We ran HSE06 on a vacancy on O's site in α-Ga2O3 (R-3c) (charge +2) (remark: a lower structure may have been missed; this charge state may not be the stable one) and found that its distance from the vacancy site to its 2 nearest Ga neighbors is 2.23 Å and its vacancy–Ga distance (3rd to 4th nearest Ga atoms) is 2.25 Å.

We ran PBEsol on V_P in zinc blende GaP (F-43m) (in the q = +1 charge state) (remark: a lower structure may have been missed; this charge state may not be the stable one) and found that its distance from the vacancy site to its 2 nearest Ga neighbors is 2.06 Å and its vacancy–Ga distance (3rd to 4th nearest Ga atoms) is 2.63 Å.